| Crystal | Symmetry | Theory | Formation energy [eV/atom] |
|---|---|---|---|
| Na2BiInS4 | P2/c | r2SCAN+rVV10 | -1.00 |
| NaTa4Ni20Cu4Te4 | P4/mmm | r2SCAN | -0.25 |